DFT results

* monoclinic ordered Zn₀.₇₅Hg₀.₂₅Se₀.₅S₀.₂₅Te₀.₂₅ (space group Pm): r²SCAN average electron effective mass 0.10 m0
* rhombohedral CuNO₃ (space group R3̄c): r²SCAN average electron effective mass 1.38 m0
* Mg4ZnO5 (space group R-3m): PBEsol average electron effective mass 0.36 m0
* tetragonal Ca₄ClF₃At₄ (space group I4̄2m): rVV10 average electron effective mass 0.23 m0
* YTaN2O (space group Pmc21): HLE17 average electron effective mass 0.73 m0
* rhombohedral CdCaSe₂ (space group R3̄m): PBEsol+D3(BJ) average electron effective mass 0.14 m0
* rhombohedral RuNaF₆ (space group R3̄): r²SCAN (remark: doubtful) average electron effective mass 8.55 m0
* monoclinic In₃Tl₂Cl₂Br₃ (space group Cm): r²SCAN (remark: doubtful) average electron effective mass 0.31 m0
* monoclinic Mg₃PBrI₂ (space group Pm): r²SCAN average electron effective mass 0.28 m0
* rhombohedral ordered Mg₀.₄Cd₀.₆S₀.₈Se₀.₂ (space group R3m): TASK average electron effective mass 0.26 m0
* Ba2ZnO2Br2 (space group C2/m): HISS+SOC average electron effective mass 0.39 m0
* cubic KCsGeCl₆ (space group F4̄3m): TM average electron effective mass 0.51 m0